hydrogen interstitial in low-density a-InGaZnO₄ with a density of 4.75 g cm⁻³, averaged over sites | HISS (remark: a learned potential made the glass; only 16 of 32 sites gave a value; leaves out levels buried in the valence band, so may be too shallow) | occupied KS level of H measured from the conduction-band minimum, q = -1: -2.92 eV
H interstitial in 1:3:6 (In:Ga:Zn) amorphous In-Ga-Zn oxide, averaged over 4 sites with neighbourhood 1 Ga + 1 Zn | DFT-HSE06 (remark: a learned potential made the glass; probably too shallow; leaves out levels buried in the valence band) | occupied KS level of H measured from the conduction-band minimum, q = -1: -2.09 eV
H interstitial in 3:1:2 (In:Ga:Zn) amorphous In-Ga-Zn oxide, averaged over sites | DFT-HSE06 (remark: a learned potential made the glass; probably too shallow; leaves out levels buried in the valence band, so may be too shallow) | occupied KS level of H measured from the conduction-band minimum, q = -1: -1.82 eV
H interstitial in 4:1:1 (In:Ga:Zn) amorphous In-Ga-Zn oxide, average of 5 sites, each coordinated by 2 In | DFT-HSE06 (remark: a learned potential made the glass; probably too shallow; leaves out levels buried in the valence band) | occupied KS level of H measured from the conduction-band minimum, q = -1: -1.68 eV
amorphous indium gallium oxide (In:Ga = 2:1 in atomic ratio) with interstitial hydrogen, averaged over sites | DFT-HSE06 (remark: a learned potential made the glass; probably too shallow; leaves out levels buried in the valence band, so may be too shallow) | occupied KS level of H measured from the conduction-band minimum, q = -1: -1.92 eV
amorphous indium zinc oxide (In:Zn = 1:1 in atomic ratio) with interstitial hydrogen, average of 3 sites, each coordinated by 1 In | DFT-HSE06 (remark: a learned potential made the glass; probably too shallow; leaves out levels buried in the valence band; some of its traps are shallow in r2SCAN, and may ionise in a larger cell) | occupied KS level of H measured from the conduction-band minimum, q = -1: -1.59 eV
interstitial H in amorphous In-Ga oxide (In:Ga = 1:2), mean over sites | DD-PBE0 (remark: a learned potential made the glass; leaves out levels buried in the valence band, so may be too shallow) | occupied KS level of H measured from the conduction-band minimum, q = -1: -3.43 eV
amorphous indium zinc oxide (In:Zn = 5:1 in atomic ratio) with interstitial hydrogen, averaged over 4 sites with neighbourhood 1 In + 1 Zn | DFT-HSE06 (remark: a learned potential made the glass; probably too shallow; leaves out levels buried in the valence band) | occupied KS level of H measured from the conduction-band minimum, q = -1: -1.37 eV